Simulation summary

wurtzite GaN co-doped with Li (8.33% of cation sites) and Zr (16.7% of cation sites), zero stress, one Ga₃₆Zr₈Li₄N₄₈ special quasirandom structure (SQS) / r²SCAN+rVV10 (remark: not checked against measurements) / open-circuit LA velocity along c, v_L^D 6.94 km s⁻¹
single silver adatom on a bare InP(110) surface / transition-state theory on rev-vdW-DF2 with r²SCAN+rVV10's prefactor (remark: the same calculation in r2SCAN+rVV10 missed its lab check on barriers) / single-path hopping rate in the most favourable direction at 25 °C 1e+09 s⁻¹ / single-path hopping rate in the most favourable direction at 100 °C 4.4e+09 s⁻¹ / single-path hopping rate in the most favourable direction at 250 °C 2.3e+10 s⁻¹ / single-path hopping rate in the most favourable direction at 400 °C 5.6e+10 s⁻¹
pristine Ir(111) slab, loss peak (mostly the rock of CH3 bonded to C) in the infrared difference spectrum (after less before, reacting groups only, field normal to the surface, 20 cm-1 line width) of the step ZnEt* → Zn* + Et* (earlier: ZnEt2 dissociates at its bond to Et), 1.0 nm² per periodic cell / r²SCAN+rVV10 (remark: such values missed their lab check in r2SCAN+rVV10; noisy force constants; the product may have lower forms) / harmonic normal-mode frequency 1135 cm⁻¹
α-cristobalite SiO₂(101) slab bearing 4.9 single silanols (≡Si-OH) per square nanometer of surface, band of the bend of OH bonded to Si (mixed with the bend of OH bonded to Ga; the lower in wavenumber of 2 such; 2 modes per cell) at the reacting site before the step Ga-O-H* + HfCl4 → Ga-O-HfCl3* + HCl (earlier: GaMe3 binds at O-H and loses Me as CH4, then H2O replaces the grafted group's Me with OH, releasing CH4 (twice)), 1.6 nm² per periodic cell / DFT-PBEsol (remark: not checked against measurements; another conformer than in r2SCAN+rVV10) / out-of-plane IR intensity per cell 30 km/mol
amorphous 10:1:1 indium-gallium-zinc oxide, In atom (neighbours O at 2.10, 2.15, 2.19, 2.29, 2.31 and 2.37 Å; nearest metal In at 3.32 Å), pristine, quenched model 6 / LAK ΔSCF on r²SCAN geometries (remark: not checked against measurements; a learned potential made the glass) / In 3d core-level shift (CLS) from the mean In binding energy in the pristine film 0.14 eV
Ru(0001), with a quarter layer of O in hcp hollows (2×2), recoil ejection of Ru from the surface, Ru kicked along the outward surface normal, bonded to the surface by 10 Ru-Ru and 1 Ru-O bonds, 1.14 Å beneath the topmost atom, 1.01 nm² supercell, T = 0 K / DFT (r2SCAN) / mean length of the Ru-Ru bonds anchoring it to the surface, before the kick 2.77 Å / bond length d_Ru–O to the substrate before the impulse 2.01 Å / atoms-in-molecules (AIM) charge on the kicked Ru before the impulse 0.22 e / avg. Bader charge (bonded O neighbors, pre-kick) -0.87 e / avg. Bader charge (bonded Ru neighbors, pre-kick) 0.11 e
third transition state in the aqueous cleavage of the Si-Si bond of Si(SiH3)F2-SiH3 (a cluster model of silicon) by F⁻, 4 further explicit waters, etchant at 1 mol/L, associative path; at this point: Si-O forms and 2 H transfers / ωB97M-V/SMD//B3LYP-D4 / IAO partial charge of the central Si 1.65 e / IAO charge on the leaving Si -0.08 e / Wiberg index of the developing Si···O bond 0.38
substitutional nitrogen (N_O) near the interface in an amorphous Al₂O₃-on-InGaZnO₄ stack, both layers amorphous, 0.4 Å deep in the a-Al₂O₃ layer measured from interface 2, bonded to 2 Al and 2 In / hybrid DFT (HSE06) (remark: one site in one model) / net spin polarization N↑ − N↓ in charge state +1 0.00 Bohr magnetons / minimum bond length at the N atom (N–O bond), charge state +1 1.490 Å / IAO atomic charge of N for the defect in charge state +1 -0.64 e
second activated complex formed as H₃PO₄ splits the silicon–oxygen bond of Si(OH)₃-OSi(OH)₃ (a cluster mimicking SiO₂) in aqueous solution, 1 further explicit water, etchant at 1 mol/L, associative path; at this point: 2 H transfers / ωB97M-V/SMD//B3LYP-D4 / Si-O Wiberg bond order (bond to the leaving group) 0.44 / IAO partial charge of the central Si 1.87 e / IAO charge on the leaving O -0.94 e
Al-doped cubic ZnS (F-43m) with 3.12% of the Zn sites substituted (8.0×10²⁰ cm⁻³), periodic charge-neutral doping, pristine r2SCAN lattice constants, SOC not included / HSE06 on r²SCAN geometries (remark: this method missed its lab check; the sampled k-points may miss some valleys) / m*_e,opt 0.423 mₑ / bare free-carrier plasmon energy 1.61 eV
indium gallium oxide (amorphous, 1 In per 5 Ga), Ga atom (bonded to 4 O; 2.40 Å from the defect) at interstitial H (charge +1; as a hydroxyl; nearest metals Ga at 2.4 Å, In at 2.6 Å, Ga at 2.7 Å, Ga at 2.9 Å and Ga at 3.0 Å) / HSE06 on r²SCAN geometries (remark: such values missed their lab check; a learned potential made the glass) / ⁷¹Ga quadrupolar coupling constant C_Q 15.8 MHz
reaction HF* → F* + H* on Ru/Si-terminated CsCl-type RuSi(110) precovered with 14.4 F per nm², slab cell with a surface area of 0.97 nm² / r²SCAN+rVV10//rev-vdW-DF2 (remark: the same calculation in rev-vdW-DF2 missed its lab check on clean surfaces' barriers; the surface itself rearranges; the layer rearranges into a lower form than its reference; an adsorbed state may be short-lived; the layer has a lower arrangement that the search missed; counts from the reactant's rearranged layer; the search may have missed a lower arrangement of the layer; may include a further rebuilding of the surface; the layer is metastable) / activation energy (E_a) relative to the adsorbed reactant state 1.56 eV